{"formula": "a-InGaZnO (In:Ga:Zn = 1:3:2)", "case": "O atom (bonded to 1 In, 1 Ga and 1 Zn at 1.86 to 2.07 Å), defect-free quenched configuration #3", "xc": "HSE06 on r²SCAN geometries", "remark": "such values missed their lab check; a learned potential made the glass", "C_Q (e²qQ/h) of ¹⁷O [MHz]": 6.18}
{"formula": "a-InGaZnO4", "case": "O atom (bonded to 1 Ga and 2 Zn; 3.14 Å from the defect) at interstitial H (charge +1; as a hydroxyl; nearest metals Zn at 2.5 Å, Zn at 2.5 Å, In at 2.6 Å, Zn at 2.7 Å and Ga at 3.1 Å)", "xc": "HSE06 on r²SCAN geometries", "remark": "such values missed their lab check; a learned potential made the glass; includes a lasting rearrangement of the glass", "C_Q (e²qQ/h) of ¹⁷O [MHz]": 5.15}
{"formula": "amorphous indium-gallium oxide (2:1 In:Ga)", "case": "O atom (bonded to 1 In and 3 Ga; 3.92 Å from the defect) at an O vacancy holding one H (charge +1; as H on metal; the missing O was bonded to 2 In and 1 Ga; nearest metals Ga at 1.9 Å, In at 2.0 Å, In at 2.1 Å, Ga at 3.4 Å and In at 3.6 Å)", "xc": "r2SCAN", "remark": "such values missed their lab check; a learned potential made the glass", "C_Q (e²qQ/h) of ¹⁷O [MHz]": 2.51, "asymmetry parameter η of the electric field gradient tensor": 0.82}
{"formula": "amorphous In-Ga-Zn oxide (In:Ga:Zn = 4:2:3)", "case": "O atom (bonded to 2 In and 2 Ga; 3.68 Å from the defect) at an O vacancy holding one H (charge -1; as H on metal; the missing O was bonded to 3 In and 1 Zn; nearest metals In at 1.9 Å, In at 2.2 Å, In at 2.2 Å, In at 2.4 Å and Zn at 2.9 Å)", "xc": "r2SCAN", "remark": "such values missed their lab check; a learned potential made the glass; it may ionize in a larger cell; metals trap two of the electrons, and in HSE06 such forms are almost never as stable as charge +1", "C_Q (e²qQ/h) of ¹⁷O [MHz]": 1.71, "asymmetry parameter η of the electric field gradient tensor": 0.16}
{"formula": "a-InGaZnO (In:Ga:Zn = 10:1:1)", "case": "O atom (bonded to 3 In; 3.84 Å from the defect) at interstitial H (charge -1; as a hydroxyl; nearest metals In at 2.5 Å, In at 2.6 Å, In at 2.8 Å, In at 2.8 Å and Zn at 3.4 Å)", "xc": "LAK on r²SCAN geometries", "remark": "such values missed their lab check; a learned potential made the glass; it may ionize in a larger cell; metals trap two of the electrons, and in HSE06 such forms are almost never as stable as charge +1", "C_Q (e²qQ/h) of ¹⁷O [MHz]": 4.34}
{"formula": "a-InGaZnO (In:Ga:Zn = 1:3:6)", "case": "O atom (bonded to 2 Ga and 2 Zn; 3.11 Å from the defect) at an O vacancy (charge 0; the missing O was bonded to 1 In and 2 Zn; nearest metals Zn at 1.6 Å, Zn at 1.7 Å, In at 1.9 Å, Zn at 3.0 Å and Zn at 3.0 Å)", "xc": "LAK on r²SCAN geometries", "remark": "such values missed their lab check; a learned potential made the glass", "C_Q (e²qQ/h) of ¹⁷O [MHz]": -2.17}
{"formula": "a-InGaZnO (In:Ga:Zn = 1:1:2)", "case": "O atom (bonded to 2 Ga and 2 Zn; 3.73 Å from the defect) at interstitial H (charge -1; as a hydroxyl; nearest metals Zn at 2.5 Å, Zn at 2.6 Å, Ga at 2.9 Å, In at 3.4 Å and Ga at 3.5 Å)", "xc": "r2SCAN", "remark": "such values missed their lab check; a learned potential made the glass; metals trap two of the electrons, and in HSE06 such forms are almost never as stable as charge +1", "C_Q (e²qQ/h) of ¹⁷O [MHz]": -1.90, "asymmetry parameter η of the electric field gradient tensor": 0.34}
{"formula": "a-InGaZnO (In:Ga:Zn = 4:1:1)", "case": "O atom (bonded to 2 In and 1 Ga; 3.53 Å from the defect) at an O vacancy holding one H (charge +1; as H on metal; the missing O was bonded to 1 In and 2 Ga; nearest metals Ga at 1.8 Å, In at 2.3 Å, Ga at 2.7 Å, In at 3.6 Å and In at 3.6 Å)", "xc": "LAK on r²SCAN geometries", "remark": "such values missed their lab check; a learned potential made the glass", "C_Q (e²qQ/h) of ¹⁷O [MHz]": 4.22}